Formula & Space group & Theory & Shear modulus [GPa] & Young's modulus E [GPa] \\
\hline
Zr7Sn15TaTcO48 & P1 & r2SCAN meta-GGA & 96 & 247 \\
In19As14Te7 & P31m & r2SCAN meta-GGA & 17 & 45 \\
Y3BiTi4O14 & C2/c & DFT (PBEsol) & 95 & 245 \\
tetragonal Rh$_{5}$AgSn$_{2}$ intermetallic & P4/mmm & r2SCAN meta-GGA & 69 & 186 \\
CuAl3O6 & R3 & r2SCAN+U & 147 & 366 \\
tetragonal magnesium manganese silicide (MgMnSi) & P4/nmm & r2SCAN meta-GGA & 48 & 118 \\
monoclinic Tl$_{6}$HgMoP$_{8}$O$_{16}$F$_{16}$ & C2/m & r2SCAN+rVV10 & 5 & 15 \\
orthorhombic Nb$_{2}$CuZn$_{2}$Al intermetallic & Cmcm & r2SCAN meta-GGA & 98 & 245 \\
monoclinic LaMgSiO$_{4}$F & C2/c & r2SCAN meta-GGA & 52.4 & 138 \\
triclinic Zn$_{4}$CsSbTe$_{3}$O$_{16}$ & #2 & DFT (PBEsol) & 35 & 93 \\
monoclinic Co$_{2}$Pt$_{9}$ intermetallic & C2/m & r2SCAN meta-GGA & 91 & 242 \\
AlNbSe2I5 & C2/m & r2SCAN+rVV10 & 9 & 21 \\
orthorhombic LaNi$_{2}$Ga intermetallic & Pmma & r2SCAN meta-GGA & 38 & 98 \\
trigonal scandium zirconium mercury boride (ScZrHgB$_{3}$) & P-3m1 & r2SCAN meta-GGA & 65 & 169 \\
Al3S4Cl & C2 & r2SCAN meta-GGA & 21 & 51 \\
trigonal YThBeAl$_{2}$Si$_{3}$ & P3m1 & DFT-LDA & 63 & 157 \\
monoclinic rubidium iridium oxide (Rb$_{2}$Ir$_{3}$O$_{8}$) & C2/m & r2SCAN meta-GGA & 27 & 72 \\
tetragonal vanadium boride (V$_{2}$B) & I4/mcm & r2SCAN meta-GGA & 208 & 490 \\
orthorhombic lithium nickel scandium oxide (LiNi$_{2}$ScO$_{4}$) & Cmmm & r2SCAN+U+rVV10 & 98 & 246 \\
tetragonal Ba$_{3}$Nb$_{2}$O$_{6}$N & I4/mmm & r2SCAN meta-GGA & 73 & 188 \\
triclinic KMo$_{5}$SeS$_{9}$ & P-1 & r2SCAN meta-GGA & 18 & 47 \\
rhombohedral cuprous hexafluoroantimonate & R-3 & r2SCAN meta-GGA & 11 & 24 \\
cubic silver niobium oxide (Ag$_{3}$Nb$_{4}$O$_{12}$) & Im-3 & r2SCAN meta-GGA & 85 & 222 \\
orthorhombic Pd$_{5}$Tl$_{3}$ intermetallic & Pmma & r2SCAN meta-GGA & 31 & 85 \\
monoclinic cerium titanium oxide (CeTi$_{2}$O$_{6}$) & C2/m & r2SCAN+U & 65 & 170 \\
tetragonal Ir$_{10}$Cu$_{4}$Au$_{16}$Be$_{10}$Al$_{5}$ & I4/m & r2SCAN meta-GGA & 65 & 176 \\
orthorhombic OsAs$_{2}$Se & Pnnm & r2SCAN meta-GGA & 90 & 216 \\
Sc2Zr3In10Pb5 & F222 & r2SCAN meta-GGA & 30 & 80 \\
Hf3GaN & Cmcm & r2SCAN meta-GGA & 105 & 261 \\
triclinic lead hafnium oxide (PbHf$_{2}$O$_{5}$) & P-1 & r2SCAN meta-GGA & 51 & 133 \\
orthorhombic rubidium lead bromide (Rb$_{2}$PbBr$_{4}$) & Pbam & r2SCAN+rVV10 & 7 & 19 \\
Pt2Au3 & R-3m & r2SCAN meta-GGA & 36 & 101 \\